First-principles data

compound, space group, case, experimental value, method, remark, result
tantalum, -, "(110)-oriented slab, ~9 Å thick", -, PBEsol, -, vacuum work function 4.89 eV
orthorhombic platinum silicide, "Pnma, orthorhombic", "(0 0 1) surface plane, 8.9 Å slab", -, PBEsol, -, surface energy σ 1.74 J/m^2
HfSn3O8 (hafnium tin oxide), "C2/m, monoclinic", "substitutional N on the O site (site 3 of 3), substituted fraction x = 1/16", -, mBJ, doubtful, calculated largest energy gap near the Fermi level 3.812 eV
Ga2SeS, P-3m1, "sheet, 4 layers", -, PBEsol+D3(BJ), -, cleavage energy E_cl 0.50 J/m^2
Pb5S4Te, "C2/m, monoclinic", "(1 0 0) surface plane, 12.4 Å slab", -, LDA, -, valence band maximum below the vacuum level 4.85 eV
IrPt intermetallic, -, "(010)-oriented slab, thickness ~8 Å, Ni replacing the outermost Ir atoms", -, PBE, -, "near-Fermi-level density of states (DOS, window half-width ≈ 0.2 eV) 1.428 states/eV per atom; spin polarisation in the vicinity of the Fermi level -2.27 %; largest atomic spin magnetic moment 0.294 μ_B"
ceria, "I4_1/amd, tetragonal", "(1 0 0) surface plane, 8.5 Å slab", "CeO2 (Fm-3m): mean surface energy = 0.86 J/m² (surface enthalpy, hydrated surface, averaged over facets, calorimetry on nanoparticles)", revPBE+D3(BJ), doubtful: it includes the strain energy of another functional's geometry, surface energy σ 0.82 J/m^2
L11 PtCu, R-3m, "(11-20) surface, 6.8 Å film", -, PBE, -, "near-Fermi-level density of states (DOS, window half-width ≈ 0.2 eV) 0.725 states/eV per atom"